Calculated properties

formula  space group  case  functional  remark  result
CrFO4P  C2/c  nitrogen on the oxygen site (N_O) (site 1 of 2), on 1 of 16 sublattice sites  CAM-B3LYP  doubtful  theoretical widest gap near the Fermi level 4.838 eV
BaF6Os(11-20)  R-3  11.2 Å thick film  HISS  -  ionization energy 7.62 eV
ordered Sn0.5Ge0.5Te  R3m  2D sheet, 1L  r2SCAN+rVV10  -  formation energy -0.02 eV/atom
P4SY5  -  film, in (100) orientation,, t_film ≈ 9 Å, surface ∥ parent {310}_cubic  r2SCAN  -  density of states within about 0.2 eV of the Fermi level 0.226 states/eV per atom
Al8LaSc3  P3m1  neutral aluminum vacancy defect (Vac_Al) (next to 6 Al, 2 La and 4 Sc), 36-atom simulation cell, with respect to the elemental phases  LDA  doubtful: it includes the strain energy of another functional's geometry  formation energy 1.99 eV
NiSiTi(10-10)  P-62m  10.5 Å thick film  BEEF-vdW  -  density of states within about 0.2 eV of the Fermi level 0.776 states/eV per atom
Nb11W  Immm  -  PET-OMat-S (machine-learned potential)  -  shear modulus (Hill average) 13.71 GPa; Young's modulus (Hill average) 40.11 GPa; Poisson's ratio (Hill average) 0.462; longitudinal speed of sound in a polycrystal 4.603 km/s; transverse speed of sound in a polycrystal 1.219 km/s; elastic Debye temperature 157.8 K
TaCuGe  Pnma  (001) surface, 14.7 Å film  HLE17  -  density of states within about 0.2 eV of the Fermi level 0.403 states/eV per atom
LaRh2Zn5  Immm  gallium on the zinc site (Ga_Zn) (9-fold site), on 1 of 20 sublattice sites  r2SCAN+SOC  -  density of states within about 0.4 eV of the Fermi level 0.458 states/eV per atom
Mo5Ta6W  Immm  -  PBEsol  -  density of states within about 0.4 eV of the Fermi level 0.724 states/eV per atom; shear modulus (Hill average) 87.86 GPa; Young's modulus (Hill average) 235.9 GPa; Poisson's ratio (Hill average) 0.342; longitudinal speed of sound in a polycrystal 4.976 km/s; transverse speed of sound in a polycrystal 2.436 km/s
EuAuAs  P63/mmc  (11-20) surface, 8.8 Å film  r2SCAN  -  surface energy 0.88 J/m2
CN4Si2  Pc  selenium on the silicon site (Se_Si), on 1 of 8 sublattice sites  r2SCAN  -  substitution energy 6.94 eV